GGA-PBEsol run on MoGeO4 (I41md) finished: θ_D^el = 643.1 K
GGA-PBEsol run on monoclinic Mg3Hf2ZrN6 (C2/m, No. 12) finished: θ_D^el = 632.2 K
r²SCAN run on monoclinic V2W (C2/m, No. 12) finished: θ_D^el = 355.4 K
r²SCAN run on orthorhombic KAlSeTe (I2_12_12_1, No. 24) finished: θ_D^el = 174.9 K
GGA-PBEsol run on tetragonal Mg2NiAg (P4/mmm, No. 123) finished: θ_D^el = 323.6 K
PET-OMat-S (machine-learned potential) run on Sc4PN3 (Pm-3m) finished: θ_D^el = 700.8 K
PET-MAD-S 1.6 (machine-learned potential) run on MgCd2Sc6In3 (C2/m) finished: θ_D^el = 290.7 K
PET-MAD-S 1.6 (machine-learned potential) run on tetragonal CdZnSnPbAs4 (I-4, No. 82) finished: θ_D^el = 224.2 K
GGA-PBEsol run on tetragonal Cs3Au2Br (P4/mmm, No. 123) finished: θ_D^el = 115.9 K
PET-OMAD-S (machine-learned potential) run on monoclinic Tl3AsSeS2 (Cm, No. 8) finished: θ_D^el = 127.5 K
GGA-PBEsol run on monoclinic Au9Sn (C2/m, No. 12) finished: θ_D^el = 126.8 K
MACE-MPA-0 (machine-learned potential) run on orthorhombic Nb5W3 (Cmmm, No. 65) finished: θ_D^el = 301.9 K
r²SCAN run on Mg2Hg2SeTe3 (Pm) finished: θ_D^el = 160.5 K
HSE06 run on tetragonal Nb2Co2SiGe (P-4m2, No. 115) finished: θ_D^el = 536.3 K
GGA-PBEsol run on cubic In3GaSe4 (Pm-3m, No. 221) (remark: doubtful) finished: θ_D^el = 223.7 K
GGA-PBEsol run on rhombohedral Cd3Zn2SeTe4 (R3m, No. 160) finished: θ_D^el = 186.2 K
GGA-PBEsol run on Li2MnBr2Cl2 (Pmm2) finished: θ_D^el = 245.2 K
SevenNet-l3i5 (machine-learned potential) run on orthorhombic MnV3Cr3Ru (Pmmm, No. 47) finished: θ_D^el = 406.4 K
MACE-MPA-0 (machine-learned potential) run on V3B2 (Cmcm) (remark: doubtful: it relaxed to a cell whose proportions differ from the given one's by over 8%) finished: θ_D^el = 630.4 K
GGA-PBEsol run on orthorhombic ZnTaNbN4 (Imma, No. 74) finished: θ_D^el = 557.5 K
GGA-PBEsol run on orthorhombic CaAu2Al (Pnma, No. 62) finished: θ_D^el = 223.7 K
Stillinger-Weber (force field) run on monoclinic Cd4Zn2S3Te3 (Cm, No. 8) finished: θ_D^el = 245.6 K
GGA-PBEsol run on rhombohedral Sc2TeSe (R-3m, No. 166) finished: θ_D^el = 306.2 K
MACE-MPA-0 (machine-learned potential) run on HfLi3AuHg (P3m1) finished: θ_D^el = 158.3 K